DFT results

Task: estimate the r²SCAN on HSE06 geometries result for Ni on Si's site in diamond cubic Si (Fd-3m) (charge -1, spin 1/2, about Cs symmetry, nucleus: Si with 1 Ni at 2.27 Å and 3 Si at 2.35 to 2.39 Å, 2.27 Å from the atom with the most spin, mean of 2 alike) (remark: not the lowest state that a search found; the ground state is unsure).
Answer: net spin on the atom (in its Voronoi cell) 0.113 electrons

Q: What does HISS give for Ga on N's site in wurtzite GaN (P63mc) (net spin 1 μB at charge -1 and 0 μB at charge -2) (remark: the carrier changes its orbital on the way; such barriers missed their lab check, and real ones can be far lower)?
A: The classical capture barrier from the configuration-coordinate curves (electron capture at charge -1) is 0.00 eV and the Marcus capture barrier (electron capture at charge -1) is 0.00 eV.

Q: What does r²SCAN give for the polar Pca2₁ phase of Hf0.5Zr0.5O2 with 6.25 cat.% Ni and compensating vacancies on 3.12% of O sites (σ = 0, single SQS configuration, Hf15Zr15Ni2O62) (remark: not checked against measurements)?
A: The mean optical permittivity is 4.83.

Q: What does transition-state theory on optB88-vdW//r²SCAN+rVV10 give for MoO2Cl2 adsorbed on a full inhibitor layer of hexafluoroacetylacetone (enol) (bound by Hhfac → C5HO2F6* + ½ H2; 2.6 per nm²) on bare Mo(110) surface (surface cell area 1.54 nm², p = 10 Pa) (remark: not checked against measurements; it binds more strongly between the inhibitors; with estimated vibrations)?
A: The log10 of the equilibrium fractional coverage by the intact molecule, ignoring reactions (400 °C) is -10.0.